First-principles data

crystal, symmetry, case, theory, remark, result, observed
AgCuZn2, "P4/mmm, #123", -, PBEsol, -, "C13 120.3 GPa; C33 132.4 GPa; C44 78.45 GPa; free-carrier plasma energy averaged over all directions 9.017 eV; Drude ħω_p (ab-plane component) 9.210 eV; bare c-axis plasma frequency ωp,c 8.618 eV", -
Nb3CuAu2Zn6, "Cmmm, #65", -, LDA, doubtful: it includes the strain energy of another functional's geometry, ΔEf -0.13 eV per atom, -
Ta2AgGa5, "P4/mmm, #123", -, BEEF-vdW, -, cell volume per atom 16.8 Å³/atom, -
Li12Bi3Sb, Pm-3m, -, r2SCAN, -, ρ_calc 4.718 g cm⁻³; average nearest-neighbor distance ⟨dNN⟩ 2.866 Å; unit-cell edge length a 6.641 Å; mean Sb–neighbor distance (8 nearest neighbors) 2.856 Å; mean Bi–neighbor distance (8 nearest neighbors) 2.882 Å, -
Nb3Ru6InGa2, Immm, -, optB88-vdW, -, computed VBM–CBM gap 0.00 eV, -
VNi2Si2, "I4/mmm, #139", -, WC, -, electronic density of states near the Fermi level (within about 0.2 eV) 0.600 states/eV per atom; spin polarization near the Fermi level -9.65 %; largest atomic spin magnetic moment 0.693 μB, -
Gd3GaC, "Pm-3m, #221", -, r2SCAN, -, net magnetization 4.25 Bohr magnetons per atom, -
MgCd2Hg2Se5, I-4m2, -, LDA, -, ΔEf -0.53 eV per atom, -
RbCrTeS, "Cm, #8", -, r2SCAN, doubtful, CBM effective mass 0.46 m₀, -
TiMo2, "Cmcm, #63", -, EAM (force field), without LO-TO splitting, highest-frequency Γ mode without LO–TO splitting 304 cm⁻¹, -
Mg2Y2HgAu3, "I4mm, #107", -, r2SCAN+SOC, -, electronic density of states near the Fermi level (within about 0.2 eV) 0.459 states/eV per atom, -
AlB2-type ZrB2, P6/mmm, -, PET-OMAD-S (machine-learned potential), -, bulk modulus B 221 GPa, bulk modulus = 215 GPa (AlB2 type)
BeAgVO4, "I-4, #82", -, LDA, -, bulk modulus B 90 GPa, -
MnNiAl, P4/nmm, -, PET-OMat-S (machine-learned potential), -, ΔEf -0.36 eV per atom, -
RhPdAs, "P4/nmm, #129", -, SOGGA11, -, bulk modulus B 149 GPa, -
AgTaWMo, Pm, -, LDA, -, electronic density of states near the Fermi level (within about 0.2 eV) 0.793 states/eV per atom; mean carrier speed at the Fermi energy 3.527 10⁵ m/s, -
CsBeBrCl2, Cc, -1.2% uniaxial strain along [100], HSE06+BSE, -, binding energy of the first direct exciton 0.845 eV; energy of the lowest optically active exciton 5.620 eV; n(589 nm) with excitonic effects 1.779, -
FeMn3B2, "Fmm2, #42", -, r2SCAN, without LO-TO splitting, highest-frequency Γ mode without LO–TO splitting 633 cm⁻¹, -
Sc5Au, "C2/m, #12", -, SOGGA, "doubtful: the average over energy may be far from the value at the Fermi level itself, and can even change the other way", electronic density of states near the Fermi level (within about 0.2 eV) 1.360 states/eV per atom, -
stannite Cu2ZnSiTe4, I-42m, -, r2SCAN+D4+SOC, -, ΔEf -0.20 eV per atom, -
Ca2PdO4, "Cmmm, #65", -, HSE12s, -, computed VBM–CBM gap 3.26 eV, -
ordered In0.25Al0.75As0.25Sb0.75, "Cm, #8", under an applied pressure of 2 GPa, TASK, -, computed VBM–CBM gap 1.43 eV, -
HfSn2S3Se3, "P3m1, #156", -, PBEsol+SOC, -, directionally averaged hole effective mass (harmonic mean) 0.285 m₀, -
lithium peroxide, "P-62m, #189", under an applied pressure of 3 GPa, PET-OMat-S (machine-learned potential), -, "average κL at 300 K 5.962 W/m·K; basal-plane (⊥ c) lattice thermal conductivity at T = 300 K 4.920 W/m·K; c-axis phonon thermal conductivity κph at T = 300 K 8.047 W/m·K; mean phonon thermal conductivity κph at 300 K, excluding phonon-isotope scattering 5.982 W/m·K", -